Calculated properties

- KCuTiTe₃ [C222₁, orthorhombic]: HSE06 hybrid DFT calculated smallest direct gap 1.60 eV